Computed values

TiPt8 (space group I4/mmm) by r2SCAN meta-GGA (remark: not checked against measurements) -> total Fermi surface area, summed over both spins 40.5 Å⁻², v_F (Fermi-surface average) 5.49 ×10⁵ m/s, g(E_F), electronic density of states per atom at the Fermi level 0.958 states/(eV atom)
O-vacancy defect with H and F added, near the a-Al2O3/a-InGaZn4O7 heterointerface, 0.1 Å from interface 1 on the amorphous Al2O3 side by r2SCAN meta-GGA (remark: one site in one model; a nearby site is lower; a lower state of another sort isn't counted; a lower structure may be missing; not checked against measurements) -> passivation reaction energy (exothermic negative), chemical potentials from H2 and F2 molecules, Fermi level at midgap of amorphous InGaZn4O7 -5.59 eV, passivation reaction energy (negative if exothermic) from HF (Fermi level at mid-gap of amorphous InGaZn4O7) -2.77 eV
wurtzite AlN alloyed with Dy at 16.7% of the cation sites, cell and ions relaxed to zero stress, single Al40Dy8N48 SQS cell by r2SCAN+rVV10 -> Q_Bader(Al), mean 2.49 e, Q_Bader(Dy), mean 1.88 e, Q_Bader(N), mean -2.39 e
the reaction SiHCl3* → SiCl3* + H* on Si-terminated Mo5Si3(110) by optB88-vdW//rev-vdW-DF2 (remark: not checked against measurements) -> reaction energy with each species adsorbed separately -1.19 eV